At the r2SCAN level, Sc4As2PS [P2/m] shows an unscreened intraband plasma energy of 3.97 eV, a lowest plasmon energy of 18.02 eV, a total solar absorptance of an opaque surface of 61 %, a VLT (10 nm film) of 39 %, a hyperbolic window width of 0.00 eV and a mean imaginary part of the interband dielectric function from 800 to 2500 nm of 3.6.

At the HSE06 level, AsS (arsenic monosulfide) [Pbcn] shows a computed band gap E_g of 1.21 eV. As measured, AsS (realgar, P21/c) has a band gap of 2.5 eV.

According to r2SCAN, YScSi2O7 [C2] has an average electron effective mass of 2.20 m_e.

At the r2SCAN level, YSc2MgGa4 [R-3m] shows a Re ε_r at 633 nm wavelength of -3.4 and an imaginary part of the dielectric constant at a wavelength of 633 nm of 25.

At the r²SCAN+rVV10 level, CsLaHgTe3 [Cmcm] shows a mean net atomic charge of Cs from Bader analysis of 0.78 e, a mean net atomic charge of La from Bader analysis of 1.75 e, a mean net atomic charge of Hg from Bader analysis of 0.02 e and a mean net atomic charge of Te from Bader analysis of -0.85 e.

According to r2SCAN, Cu13MoSi3S16 [P-43n] has a 3d orbital population per Cu atom (occupied states) of 9.7, a centroid of the occupied Cu 3d PDOS (E_F = 0) of -2.17 eV, a 4d orbital population per Mo atom (occupied states) of 5.3, a centroid of the occupied Mo 4d PDOS (E_F = 0) of -4.25 eV, a 3p orbital population per Si atom (occupied states) of 2.2 and a 3p orbital population per S atom (occupied states) of 4.8.

According to r²SCAN+rVV10, C10H6Br2O2S3 [P-1] has a mean net atomic charge of C from Bader analysis of -0.11 e, a mean net atomic charge of H from Bader analysis of 0.11 e, a mean net atomic charge of O from Bader analysis of -1.38 e, a mean net atomic charge of S from Bader analysis of 1.07 e and a mean net atomic charge of Br from Bader analysis of 0.01 e.

According to r2SCAN, NaBiWO4(SO4) [I-4] has a computed band gap E_g of 4.32 eV.

At the r2SCAN level, Sc4Ag3Au [P4/mmm] shows a L* value of 64, an a* value of 12, a color parameter b* of -3 and a colour coordinate C* (CIELAB) of 13.

At the r2SCAN level, CrPt2Cu [I4/mmm] shows a density of states at the Fermi level with spin-orbit coupling of 0.41 per eV per atom and an atomization energy per atom with SOC of 4.74 eV atom⁻¹.

At the r2SCAN level, La2Ni2SbP [P-6m2] shows an absorption cross section per unit volume of a small sphere in water from 400 to 700 nm of 17 μm²/μm³ and an absorption cross section per unit volume of a small sphere in water from 700 to 1350 nm of 6.3 μm²/μm³.

According to r²SCAN+rVV10, As2Se2S [C2/m] has an elastic stiffness constant C11 of 26.5 GPa, an elastic stiffness constant C12 of 12.1 GPa, an elastic stiffness constant C13 of 7.8 GPa, an elastic stiffness constant C22 of 113 GPa, an elastic stiffness constant C23 of 25.4 GPa and an elastic stiffness constant C33 of 44.1 GPa.